Within HSE06, the Va_Pb× defect in AsPbRb in P63mc (periodic cell with 24 atoms) is found to have a calculated gap between the highest occupied and lowest unoccupied levels of 0.000 eV, a net spin magnetisation per cell of 2 μB and a highest spin moment of any atom of 0.440 μB.